Simulation summary

Crystal	Case	Theory	Remark	Result
amorphous InGaZnO4	O atom (neighbours Ga at 1.83 Å (which has 4 O), Ga at 1.92 Å (3 O), In at 2.18 Å (6 O); 3.03 Å from the defect) at an O vacancy holding one H (charge -1; as H on metal; the missing O was bonded to 2 Ga and 1 Zn; nearest metals Ga at 1.6 Å, Zn at 1.6 Å, Ga at 1.9 Å, Zn at 3.6 Å and Ga at 3.8 Å)	r²SCAN ΔSCF	not checked against measurements; a learned potential made the glass; metals trap two of the electrons, and in HSE06 such forms are almost never as stable as charge +1; includes a lasting rearrangement of the glass; without the cell's charged background, about 0.2 eV higher per unit of positive charge	core-level O 1s binding-energy shift (relative to its element's mean in the defect-free film) -0.12 eV
amorphous indium gallium zinc oxide with an atomic ratio of In:Ga:Zn = 1:3:2	O atom (neighbours Ga at 1.92 Å (which has 4 O), Ga at 1.99 Å (4 O), Ga at 2.07 Å (5 O), Zn at 2.16 Å (4 O)), defect-free, melt-quenched sample 5	HSE06 ΔSCF on r²SCAN geometries	not checked against measurements; a learned potential made the glass	core-level O 1s binding-energy shift (relative to its element's mean in the defect-free film) 0.71 eV
structural model 2 of SiO2 on (111)-oriented Si	O atom (bonded to 2 Si at 1.62 Å with an angle of 144°; 5.5 Å into the amorphous SiO2 from the interface) in a stack	PBEsol ΔSCF on HSE06 geometries	atoms' shifts narrowly missed their lab check; one small model of the interface	core-level O 1s binding-energy shift (relative to the mean line inside the amorphous SiO2) 0.07 eV; initial-state part of the O 1s shift (relative to the mean line inside the amorphous SiO2) 0.08 eV; final-state (screening) part of the O 1s shift (relative to the mean line inside the amorphous SiO2) -0.01 eV
Si(100)-(2×1), with one OH and one H on each dimer, and every OH on the same side of the row	O atom (in O3Ru; bonded to Ru, and to Si of the surface; accepting an H bond from O) of reacted RuO4 (split into O2Ru (on Si) and 2 × O (on Si)), coverage 0.85 per nm²	HSE06 ΔSCF on r²SCAN+rVV10 geometries	not checked against measurements; other products may be lower; less sure, as electrons probably drifted into a level that the hole pulls down	core-level O 1s binding-energy shift (relative to O bonded to Ru in gaseous RuO4) -5.12 eV